DFT results

DFT (r2SCAN) run on NbO5V [Pnma], Ru substituting for Nb (Ru(Nb)), 1 out of 4 finished: total spin moment per cell = 3 Bohr magnetons, maximum atom-resolved spin moment = 1.571 Bohr magnetons
TASK run on Cu2O4ScY [P-3m1], Cl substituting for O (ClO) (site 2 of 2), 1 out of 16 finished: total spin moment per cell = 0.997 Bohr magnetons, maximum atom-resolved spin moment = 0.155 Bohr magnetons
optB86b-vdW run on CaSnO3 [R-3], Nb substituting for Sn, 1 in 8 finished: total spin moment per cell = 0.924 Bohr magnetons, maximum atom-resolved spin moment = 0.526 Bohr magnetons
DFT (r2SCAN) run on LiSnBr3, neutral Li vacancy in a sheet, 20-atom cell finished: total spin moment per cell = 1 Bohr magnetons, maximum atom-resolved spin moment = 0.240 Bohr magnetons